Calculated properties

Q: What does LC-ωPBE-D3(BJ)/SMD//B3LYP-D4 with no outer waters give for the reaction [Zr(OH)2(H2O)6]²⁺ + C2H4O2 ⇌ [Zr(C2H3O2)(OH)(H2O)5]²⁺ + 2 H2O in aqueous solution (ligand, in any protonation state: acetate) (remark: not checked against measurements, and ωB97M-V/SMD's mean absolute error on binding constants is 9.3 log units)?
A: The log10(Keq) at T = 25 °C is 5.8.

Q: What does PBE0-D3(BJ)/SMD//B3LYP-D4 with 12 explicit outer waters give for the aqueous equilibrium [Te(HO2)(OH)3(H2O)] + H2O2 ⇌ [Te(HO2)2(OH)2(H2O)] + H2O (ligand, in any protonation state: peroxide) (remark: not checked against measurements, and ωB97M-V/SMD's mean absolute error on binding constants is 2.5 log units)?
A: The log10(Keq) at T = 25 °C is 1.7.